DFT results

## pristine (010) facet of β-phase Ga2O3, I atom (bonded to Ga of the surface) of reacted SiH2I2 (split into SiH2 (on O) and 2 × I (on Ga)), coverage = 0.73/nm2
HSE06 ΔSCF on r2SCAN+rVV10 geometries results
remark: its lab check passed, but had no case like this; the surface is metastable, as it has a lower form; other products may be lower
I 3d5/2 binding energy (referenced to the vacuum level of the adsorbate-free surface, calibrated to one measured line): 625.09 eV

## F-terminated m-HfO2(-111) (18.3 F nm⁻²), I atom (bonded to Hf; one of 3 alike) of intact adsorbed HfI4, coverage = 0.76/nm2
PBEsol ΔSCF on r2SCAN+rVV10 geometries results
remark: its lab check passed, but had no case like this; the surface is metastable, as it has a lower form; at best metastable, as a reacted form is lower; a bond of the surface opens
I 3d5/2 binding energy (referenced to the vacuum level of the adsorbate-free surface, calibrated to one measured line): 625.18 eV

## α-cristobalite SiO2(101) slab with single (Q3) silanols at a coverage of 4.9 nm⁻², I atom (bonded to Ta; one of 5 alike) of intact adsorbed TaI5, coverage = 0.61/nm2
r2SCAN ΔSCF on r2SCAN+rVV10 geometries results
remark: its lab check passed, but had no case like this
I 3d5/2 binding energy (referenced to the vacuum level of the adsorbate-free surface, calibrated to one measured line): 625.26 eV

## clean TiN(100) slab, I atom (bonded to Ti of the surface) of the adsorbed product of the step SiH2I2 → SiH2I* + I*, coverage = 0.86/nm2
PBEsol ΔSCF on r2SCAN+rVV10 geometries results
remark: its lab check passed, but had no case like this; the program warned about the relaxation's electronic state; the product may have lower forms
binding energy of the I 3d5/2 photoemission line (zero at the Fermi level, calibrated using one measured line): 618.99 eV